DLPNO-CCSD(T)/CBS//B3LYP-D4 plus ωB97M-V/SMD solvation run on aqueous Si-O scission with OH⁻ as the etching species (Si(OH)2F-OSi(OH)3 cluster for SiO2), 1 further explicit water, etchant at 1 mol/L, associative path (remark: this method missed its lab check; the change with temperature is unreliable; with so few waters the separated reactants lie too high, so the etchant seems too reactive) finished: log10 of the reaction rate per bond in 1/s from the Eyring equation at 80 °C with 1 M etchant = 6.7
LC-ωPBE-D3(BJ)/SMD//B3LYP-D4 run on aqueous hydrolysis of the Si–O bond in the Zr silicate model cluster Si(OH)3-OZr(OH)3 with the assistance of H3PO4, 3 further explicit waters, etchant at 1 mol/L, associative path (remark: this method missed its lab check; the change with temperature is unreliable; the metal has fewer neighbors than in many solids, so may react far more easily than its film; the metal may hold too few waters; forms with a further bridge, which can be much lower, were left out) finished: log10 of the reaction rate per bond in 1/s from the Eyring equation at 80 °C with 1 M etchant = -0.2, log10 of the reaction rate per bond in 1/s from the Eyring equation at 160 °C with 1 M etchant = 2.0
PBE0-D3(BJ)/SMD//B3LYP-D4 run on acid hydrolysis of the Si–O bond in the low-k organosilicate cluster model Si(CH3)2F-OSiH3 by aqueous H3O⁺, 3 further explicit waters, etchant at 1 mol/L, associative path (remark: this method missed its lab check; the change with temperature is unreliable; probably too high, as the hydronium must stay beside the bond) finished: log10 of the reaction rate per bond in 1/s from the Eyring equation at 80 °C with 1 M etchant = -3.4, log10 of the reaction rate per bond in 1/s from the Eyring equation at 160 °C with 1 M etchant = -2.2
PBE0-D3(BJ)/SMD//B3LYP-D4 run on oxidation of the Si–H bond in the SiGe cluster model Si(GeH3)2(SiH3)–H by HO2⁻ in water, 3 further explicit waters, etchant at 1 mol/L, multistep oxidation (remark: this method missed its lab check; the change with temperature is unreliable) finished: log10 of the reaction rate per bond in 1/s from the Eyring equation at 80 °C with 1 M etchant = -0.5
LC-ωPBE-D3(BJ)/SMD//B3LYP-D4 run on SiH(OH)-Si bond cleavage on model Si(100) (edge of a Si10 cage, H caps, etchant: HF2⁻, solvent: water), 3 further explicit waters, etchant at 1 mol/L, associative path (remark: this method missed its lab check; the change with temperature is unreliable; the vibrations don't confirm a saddle) finished: log10 of the reaction rate per bond in 1/s from the Eyring equation at 80 °C with 1 M etchant = -0.8
r2SCAN-D4/SMD//B3LYP-D4 run on Si–N bond cleavage in Si(OH)3-NH2 (silicon nitride cluster model) via acid hydrolysis with aqueous H3O⁺, 3 further explicit waters, etchant at 1 mol/L, associative path (remark: this method missed its lab check; the change with temperature is unreliable; ωB97M-V's Si-N barriers are far below those from measured etch rates) finished: log10 of the reaction rate per bond in 1/s from the Eyring equation at 80 °C with 1 M etchant = 9.2, log10 of the reaction rate per bond in 1/s from the Eyring equation at 160 °C with 1 M etchant = 8.6
DLPNO-CCSD(T)/CBS//B3LYP-D4 plus ωB97M-V/SMD solvation run on the aqueous cleavage of the Si-O bond of Si(OSiH3)(OH)2-OSiH3 (a cluster model of SiO2) by OH⁻, 3 further explicit waters, etchant at 1 mol/L, associative path (remark: this method missed its lab check; the change with temperature is unreliable) finished: log10 of the reaction rate per bond in 1/s from the Eyring equation at 80 °C with 1 M etchant = 4.1
PBE0-D3(BJ)/SMD//B3LYP-D4 run on aqueous cleavage of the Si-O bond of Si(CH=CH2)(OH)2-OSiH3 (a cluster model of a low-k film or a silane's monolayer) by H3PO4, 3 further explicit waters, etchant at 1 mol/L, associative path (remark: this method missed its lab check; the change with temperature is unreliable) finished: log10 of the reaction rate per bond in 1/s from the Eyring equation at 80 °C with 1 M etchant = -0.7, log10 of the reaction rate per bond in 1/s from the Eyring equation at 160 °C with 1 M etchant = -0.4
LC-ωPBE-D3(BJ)/SMD//B3LYP-D4 run on aqueous cleavage of the Ge-H bond of GeH(GeH3)2-H (a cluster model of germanium) by F⁻ with NH4⁺, 3 further explicit waters, etchant at 1 mol/L, its parts already together, direct path with no adduct (remark: this method missed its lab check; the change with temperature is unreliable; ωB97M-V's barriers for Ge and SiGe are far above those from measured etch rates) finished: log10 of the per-bond transition state theory rate in s⁻¹ at 80 °C with 1 M preformed etchant complex = -10.9
LC-ωPBE-D3(BJ)/SMD//B3LYP-D4 run on silicon–fluorine bond cleavage in SiF3-F by NH3 under aqueous conditions, 3 further explicit waters, etchant at 1 mol/L, associative path (remark: this method missed its lab check; the change with temperature is unreliable) finished: log10 of the reaction rate per bond in 1/s from the Eyring equation at 80 °C with 1 M etchant = 1.5
ωB97M-V/C-PCM//B3LYP-D4 run on aqueous cleavage of the Al-O bond of Al(OH)2(H2O)-OAl(OH)2(H2O) (a cluster model of Al2O3) by oxalic acid, 3 further explicit waters, etchant at 1 mol/L, a path on which the metal first binds the new group (remark: this method missed its lab check; the change with temperature is unreliable; the metal has fewer neighbors than in many solids, so may react far more easily than its film; the metal may hold too few waters; ωB97M-V's barriers on metals are below measured ones; forms with a further bridge, which can be much lower, were left out) finished: log10 of the reaction rate per bond in 1/s from the Eyring equation at 80 °C with 1 M etchant = 0.0
DLPNO-CCSD(T)/CBS//B3LYP-D4 plus ωB97M-V/SMD solvation run on Si–O bond cleavage in SiF3-OH by H2O in the aqueous phase, 3 further explicit waters, in pure water, associative path (remark: this method missed its lab check; the change with temperature is unreliable) finished: decadic logarithm of the Eyring–Polanyi rate per bond in s⁻¹ at 80 °C in neat water = 7.8, decadic logarithm of the Eyring–Polanyi rate per bond in s⁻¹ at 160 °C in neat water = 7.3
ωB97M-V/C-PCM//B3LYP-D4 run on the aqueous cleavage of the Ge-O bond of Ge(OH)3-OGe(OH)3 (a cluster model of GeO2) by HBr, 3 further explicit waters, etchant at 1 mol/L, its parts already together, associative path (remark: this method missed its lab check; the change with temperature is unreliable) finished: log10 of the per-bond transition state theory rate in s⁻¹ at 80 °C with 1 M preformed etchant complex = 5.9
LC-ωPBE-D3(BJ)/SMD//B3LYP-D4 run on aqueous cleavage of the Si-O bond of Si(OH)2(O⁻)-OSiH3 (a cluster model of SiO2 in an alkali) by H3PO4, 3 further explicit waters, etchant at 1 mol/L, associative path (remark: this method missed its lab check; the change with temperature is unreliable) finished: log10 of the reaction rate per bond in 1/s from the Eyring equation at 80 °C with 1 M etchant = 3.2, log10 of the reaction rate per bond in 1/s from the Eyring equation at 160 °C with 1 M etchant = 4.8
r2SCAN-D4/SMD//B3LYP-D4 run on Si–N bond cleavage by aqueous NH2O⁻ in the silicon nitride cluster model Si(NH2)2F-NHSiH3, 3 further explicit waters, etchant at 1 mol/L, associative path (remark: this method missed its lab check; the change with temperature is unreliable; probably overstates the barrier, as another protonated group would leave first; ωB97M-V's Si-N barriers are far below those from measured etch rates) finished: log10 of the reaction rate per bond in 1/s from the Eyring equation at 80 °C with 1 M etchant = 3.9
LC-ωPBE-D3(BJ)/SMD//B3LYP-D4 run on the aqueous cleavage of the Zr-O bond of ZrF3-OZr(OH)3 (a cluster model of ZrO2) by HF, 3 further explicit waters, etchant at 1 mol/L, a path on which the metal first binds the new group (remark: this method missed its lab check; the change with temperature is unreliable; another path, with a much lower barrier, may be taken instead; the metal has fewer neighbors than in many solids, so may react far more easily than its film; the metal may hold too few waters; ωB97M-V's barriers on metals are below measured ones; forms with a further bridge, which can be much lower, were left out) finished: log10 of the reaction rate per bond in 1/s from the Eyring equation at 80 °C with 1 M etchant = 4.4